{"formula": "zinc-blende SiGe", "sg": "F-43m", "case": "interstitial Mn, an ordered alloy, in its lowest form at each charge", "xc": "HSE06 hybrid DFT", "remark": "the spin is unsure; not checked against measurements", "formation energy change ΔE_form of the defect in charge state 0 for a -1.5% hydrostatic change in cell volume [meV]": 48, "formation energy change ΔE_form of the defect in charge state 0 for a +1.5% hydrostatic change in cell volume [meV]": -46, "formation energy relative to the unstrained crystal at -2% biaxial strain in the (001) plane, most stable orientation, defect charge 0 [meV]": 36, "formation energy at -1% strain under [110] uniaxial stress relative to the unstrained crystal, charge state 0, energetically most favourable orientation [meV]": 8, "formation energy at +1% strain under [110] uniaxial stress relative to the unstrained crystal, charge state 0, energetically most favourable orientation [meV]": -41}
{"formula": "reaction CH2CCCCH* + O* → CHCCCCH* + OH* on the Mo(110) surface", "xc": "optB88-vdW//rev-vdW-DF2", "remark": "the same calculation in rev-vdW-DF2 missed its lab check", "barrier height from the separately adsorbed reactants [eV]": 1.64}